formula & space group & case & functional & remark & result \\
\hline
In$_{7}$N$_{3}$Sb$_{4}$ & #146 & - & r²SCAN & - & lowest zone-centre optic mode frequency (negative when imaginary) 47.42 cm^-1 \\
strontium gold silicide (SrAuSi) & #187 & - & HSEsol & - & elastic stiffness coefficient c$_{13}$ 47.14 GPa; elastic stiffness coefficient c$_{33}$ 72.50 GPa; elastic stiffness coefficient c$_{44}$ 32.33 GPa; Poisson's ratio (Voigt–Reuss–Hill average) 0.300; polycrystalline P-wave velocity 3.932 km s⁻¹; polycrystalline transverse sound velocity 2.102 km s⁻¹ \\
TiRuAuPt intermetallic & #47 & - & BEEF-vdW & - & average volume per atom 15.6 Å3/atom \\
O$_{5}$Rb$_{2}$SSe & #1 & - & HSE06 & - & calculated minimum direct energy gap 5.353 eV \\
Zr4TiGa & P4/mmm & - & PET-OMat-S (machine-learned potential) & - & polycrystalline shear modulus in the Voigt-Reuss-Hill approximation 25.73 GPa; VRH-averaged elastic modulus E 70.57 GPa; elastic stiffness coefficient c$_{11}$ 118.9 GPa; elastic stiffness coefficient c$_{12}$ 65.97 GPa; elastic stiffness coefficient c$_{13}$ 86.26 GPa; elastic stiffness coefficient c$_{33}$ 111.2 GPa \\
Ca2Rh3Li & R-3m & - & PBEsol & - & density of states within about 0.2 eV of the Fermi energy 0.875 states/eV per atom; spin polarization near E$_{F}$ -30.55 %; polycrystalline shear modulus in the Voigt-Reuss-Hill approximation 31.94 GPa; VRH-averaged elastic modulus E 86.22 GPa; elastic stiffness coefficient c$_{11}$ 173.6 GPa; elastic stiffness coefficient c$_{12}$ 117.2 GPa \\
PdAu$_{2}$Sn$_{4}$ intermetallic & #166 & +2% [0001] uniaxial strain & HISS+SOC & - & calculated E$_{gap}$ 0.00 eV \\
Ag$_{4}$GeS$_{8}$SnZn$_{2}$ & #1 & - & r2SCAN+SOC & - & E$_{form}$ -0.51 eV per atom \\
lanthanum nickel silicide (LaNi$_{3}$Si) & #99 & - & LDA & - & calculated E$_{gap}$ 0.00 eV \\
Ti3VMo2Ru2N4 & C2 & - & LDA & doubtful: it includes the strain energy of another functional's geometry & E$_{form}$ -0.93 eV per atom \\
ZrCu$_{2}$In intermetallic & #225 & - & TPSS & - & density of states within about 0.2 eV of the Fermi energy 0.332 states/eV per atom; Fermi velocity averaged over the Fermi surface 6.877 10⁵ m/s \\
MgHgZnCdTe4 & Cm & - & HSE06 & without LO-TO splitting & highest Γ-point phonon frequency 256 cm^-1 \\